compound & symmetry & case & theory & shear modulus [GPa] & Young's modulus [GPa] & expt. \\
\hline
W2CoNiSi2 & Ama2, orthorhombic & - & r2SCAN & 172.9 & 435 & - \\
CuNbN2 & R-3m & - & r2SCAN & 62.2 & 170 & - \\
Heusler Fe2VSi & - & - & r2SCAN & 131 & 326 & - \\
LiO3 & Imm2, orthorhombic & - & r²SCAN+rVV10 & 29 & 73 & - \\
TiTa2VC4 & I4/mmm, tetragonal & - & r2SCAN & 226 & 542 & - \\
GdOs2 & P63/mmc, hexagonal & - & r2SCAN & 48 & 133 & - \\
Na2SiSe3 & P-1, triclinic & - & r2SCAN & 6.4 & 16 & - \\
WIrSi & Pnma, orthorhombic & - & r2SCAN & 110 & 292 & - \\
Rb3(CO3)F & R-3c, rhombohedral & - & r²SCAN+rVV10 & 14 & 36 & - \\
PdPt3Se4 & Cmmm & - & r²SCAN+rVV10 & 20.6 & 58.4 & - \\
Zr3Ni2AuAl3 & P-62m & - & r2SCAN & 69 & 178 & - \\
AuCu3-type TmPt3 & - & - & PBE & 78.1 & 205 & - \\
ScRuRhSb & P4/nmm, tetragonal & - & r2SCAN & 67 & 180 & - \\
BaRu2P2 & I4/mmm, tetragonal & - & r2SCAN & 52.3 & 133 & - \\
CrTiO4 & Cmmm, orthorhombic & - & PBE & 107 & 274 & - \\
Eu3SnO & Pm-3m, cubic & - & r2SCAN & 40.7 & 98 & - \\
Bi2O2Se & I4/mmm, tetragonal & - & r²SCAN+rVV10 & 33 & 89 & Young's modulus = 59.9 GPa \\
Au3Zn & P4/mbm & - & r2SCAN & 20 & 58 & - \\
Ba3SrTa2O9 & P-3m1, trigonal & spin-restricted & PBE & 52 & 130 & - \\
LuCu5 & F-43m, cubic & - & r2SCAN & 43 & 116 & - \\
U2Ti & P6/mmm, hexagonal & - & r2SCAN & 138 & 311 & - \\
RbGd2Cl7 & Cmmm & - & r2SCAN & 12 & 31 & - \\
UMo2B6 & Immm & no spin & r2SCAN & 183 & 446 & - \\
Sc2Be3Zn & P63/mmc, hexagonal & - & r2SCAN & 73.1 & 174 & - \\
GdRu2Si & Cmcm, orthorhombic & - & r2SCAN & 52.3 & 141 & - \\
ZrMoP4 & Cm & - & r2SCAN & 98 & 240 & - \\
TaOs2Zn & Fm-3m & - & PBE & 95.7 & 256 & - \\
HfTi2O6 & P42/mnm & - & r²SCAN+rVV10 & 112 & 287 & - \\
PbO & Pmn21, orthorhombic & - & r²SCAN+rVV10 & 12 & 32 & - \\
RbNbS2 & P63/mmc, hexagonal & - & r2SCAN & 47 & 117 & - \\
RbNbMoO4 & Pm, monoclinic & spin-restricted & r²SCAN+rVV10 & 57.2 & 147 & - \\
Rb2I3Br3 & P21/m & - & r²SCAN+rVV10 & 7 & 17 & - \\